Computed values

B1WC run on Ga2In3P2Sb3 (C2, monoclinic) finished: computed band gap = 0.8 eV
optB88-vdW run on Hg4PbSeTe4 (R3m, rhombohedral) finished: volume per atom = 38 Å3/atom
GGA-PBEsol run on In3NP2 (P63mc) finished: volume per atom = 22 Å3/atom
HSE run on GaAgCaTe3 (Cm, monoclinic) (remark: doubtful) finished: harmonic average of the effective mass of holes over crystal directions = 0.524 m_0
BLYP run on Zn2WTi3 (P4/mmm, tetragonal), cell parameters taken from Ti3WAl2 finished: density of states within about 0.2 eV of the Fermi energy = 0.898 states/eV per atom
GGA-PBEsol run on AgAuMgSr (R3m, rhombohedral) finished: C13 = 23.87 GPa, C33 = 51.72 GPa, C44 = 18.13 GPa, Drude plasma energy ħω_p averaged over directions = 5.616 eV, in-plane Drude plasma frequency = 6.240 eV, Drude ħω_p (c-axis component) = 4.091 eV
sX-LDA run on SbNO (P-4, tetragonal) finished: computed lowest direct band-gap energy E_dir = 1.982 eV
HSE run on TaVCu6Zn4 (I4/mmm), at 20 GPa (remark: doubtful: it relaxed to a cell whose proportions differ from the given one's by over 8%) finished: computed band gap = 0.0 eV